DFT results

At the RPBE//r2SCAN+rVV10 level, the reaction Al (adatom) + Si (top layer) → Al (top layer) + Si (adatom) (an adatom's exchange into the top layer) on clean Si$_{0.5}$Ge$_{0.5}$(001)-(2×1) strained to Si (−2.0%) (lateral cell area of 2.36 nm²) (remark: not checked against measurements; one random arrangement of the alloy) shows a reaction energy ΔE of 0.36 eV and a reaction energy to the product at the most stable site found of 0.32 eV.

According to rev-vdW-DF2, the reaction ZnCl* + H* → Zn* + HCl* on Ir(111) (remark: this method puts whole depositions too far uphill) has a Δ$_r$E for separately adsorbed species of 1.36 eV.

According to r2SCAN+rVV10//rev-vdW-DF2, the reaction Ti(NH)Cl3* → Ti(NH)Cl2* + Cl* on N/Ti-terminated TiN(100) (remark: this method puts whole depositions too far uphill) has a Δ$_r$E for separately adsorbed species of 0.65 eV.

According to r2SCAN on r2SCAN+rVV10 geometries, the reaction Si-H + H2O → Si-OH + H2 of one molecule with one Si-H bond in amorphous hydrogenated silicon carbonitride (a-SiCN:H) containing 39 at.% hydrogen (Si$_{36}$N$_{22}$C$_{28}$H$_{54}$ model) (lowest value found among bonds of this type) (remark: the same calculation in r2SCAN+rVV10 missed its lab check on reaction energies; the glass is a bond-switching model) has an overall reaction energy from the separated molecule and glass to the reacted glass and gaseous by-product (negative if exothermic) of -1.19 eV.

According to r2SCAN+rVV10//rev-vdW-DF2, the elementary step CH$_3$C(C)CH$_2$* + * → CH$_3$C(C)CH* + H* on Ru(10$\bar{1}$1) (remark: not checked against measurements) has a Δ$_r$E for separately adsorbed species of -0.53 eV.

At the optB88-vdW//rev-vdW-DF2 level, the reaction MoCl5* + B* → MoCl4* + BCl* on Mo(110) precovered with 23.2 B per nm² (1.12 nm² cell) (remark: this method puts whole depositions too far uphill; an adsorbed state may be short-lived) shows a Δ$_r$E for separately adsorbed species of -2.82 eV.

At the RPBE//rev-vdW-DF2 level, the reaction Al(Me-amd)(CH3)* → Al(CH3)* + Me-amd* on Al-terminated θ-CuAl2(001) (Me-amd: N,N'-dimethylacetamidinate) (remark: this method puts whole depositions too far uphill) shows a Δ$_r$E for separately adsorbed species of -0.17 eV.

According to rev-vdW-DF2//r2SCAN+rVV10, the reaction O-H* + CoCp2 → O-Co(C5H5)* + CpH (CoCp2 = bis(cyclopentadienyl)cobalt) on Cu$_2$O(100) surface bearing 5.6 bridging OH groups per nm², representing the native oxide of copper (slab cell with a surface area of 1.43 nm²) (remark: not checked against measurements; its electronic state is in doubt) has a reaction energy to the fully separated products, referenced to the separated reactants of 0.84 eV and a ΔE$_{des}$ (gaseous product) of 0.73 eV.